Mg2Pd5GaSi2 (P4/mbm)
functional: r2SCAN
reflectivity for light of wavelength 450 nm: 47 %
reflectivity for light of wavelength 550 nm: 58 %
reflectivity for light of wavelength 633 nm: 56 %
reflectivity for light of wavelength 650 nm: 57 %

Co3Fe2Ge (P-3m1)
functional: r2SCAN
B0: 200 GPa

Be13Yb (Fm-3c)
functional: r2SCAN
optical absorption per unit volume of a small spherical particle in water between 400 and 700 nm: 17 μm²/μm³
optical absorption per unit volume of a small spherical particle in water between 700 and 1350 nm: 5.3 μm²/μm³

Cs4AuBr3 (Cmmm)
functional: HSE06
theoretical bandgap: 4.0 eV